DFT results

zirconium titanium nitride (ZrTiN$_{2}$) (space group P6$_{3}$/mmc, no. 194), (10$\bar{1}$1) slab
functional: r²SCAN
work function: 2.99 eV